Computed values

Crystal  System  Method  Remark  Result
free-standing (101) slab of tetragonal (P42/nmc) HfO2 with 6 cation layers  indexed on a 3.6 × 3.6 × 5.2 Å cell, bare, doped with 1 La for Hf and 1 F for O per 45 Å² cell, dopants in the middle layers  r²SCAN on r²SCAN+rVV10 geometries  not checked against measurements; the doped film is only metastable  solution energy (taking up hexagonal La2O3 and HF and giving off monoclinic HfO2 and H2O) -0.697 eV per La; magnitude of the change on doping in the vacuum-level step 0.29 eV
free-standing (101) slab of tetragonal (P42/nmc) Hf0.5Zr0.5O2 with 6 cation layers  indexed on a 3.6 × 3.6 × 5.2 Å cell, Hf and Zr in alternate planes, bare, doped with 2 La for Hf and 1 O vacancy per 45 Å² cell, dopants in the outermost cation layer  r²SCAN on r²SCAN+rVV10 geometries  not checked against measurements; the doped film is only metastable  solution energy (taking up hexagonal La2O3 and giving off monoclinic HfO2) -1.107 eV per La; change on doping in the vacuum-level step (face near the dopants minus far face) -0.44 eV